Computed values

SnPtSe4 (C2/m), As substituting for Se (next to 2 Pt and 1 Sn), 1 in 24 | r2SCAN+D3(BJ)-ATM | ΔE_sub: 1.03 eV